Compound	Symmetry	Method	a-axis lattice constant [Å]	Unit-cell parameter b [Å]	Lattice parameter c [Å]
EuDyRh2As4	Immm	PBE+U	4.430	8.635	16.77